With DFT (r2SCAN), we obtain for monoclinic Cs2SiB4O9 (C2) a net spin moment of 0.00 μB per atom.

Calculations on β-lutetium pyrosilicate with hybrid DFT (HSE06) yield a static dielectric constant of 8.3.

With DFT (r2SCAN), we obtain for trigonal Ta2VC3 (P-3m1) a chroma √(a*² + b*²) of 6, a L* colour parameter of 72.9, an a* (+ red, − green) of 3, a b* color value (+ yellow, − blue) of 5, a lowest plasma energy Ep over electric-field directions of 3.54 eV and a second-highest principal plasma energy divided by the highest of 0.93.

Calculations on monoclinic SnSi2S6 (C2/c) with r2SCAN+rVV10 yield an elastic shear modulus of 19 GPa and a Young's modulus E of 47 GPa.